First-principles data

compound, method, energy over the unstrained binaries [meV per cation]
Se-doped Al48N48 under +1.8% strain, HSE (32% exact exchange), 5
Se-doped Al36Ga12N48 under +2% strain, HSE (32% exact exchange), 15
Se-doped Al16Ga28B4N48 under −1% strain, HSE (32% exact exchange), 180
Sn-doped Al39Ga6In3N48 under +1.5% strain, HSE (32% exact exchange), 44